rhombohedral MgCN2 [R-3m, #166] was studied in r2SCAN+rVV10, where its bulk modulus K equals 109 GPa.

tetragonal ZnBeTe2 [P-4m2, #115] was studied in DFT (r2SCAN), where its bulk modulus K equals 54 GPa.

monoclinic Ca2TeO5 [C2/c, #15] was studied in DFT (r2SCAN), where its bulk modulus K equals 120 GPa.

Within r2SCAN+rVV10, CuC6H10O4N2·2H2O [P21] is found to have a bulk modulus K of 21 GPa.

Within DFT (r2SCAN), orthorhombic Ti5Sn [Cmmm, #65] is found to have a bulk modulus K of 112 GPa.

Y4Cd3In [R-3m] was studied in DFT (r2SCAN), where its bulk modulus K equals 62 GPa.

monoclinic RhAs2 [P21/c, #14] was studied in DFT (r2SCAN), where its bulk modulus K equals 147 GPa.

Within r2SCAN+rVV10, rhombohedral Tl4Sn [R-3m, #166] is found to have a bulk modulus K of 40 GPa.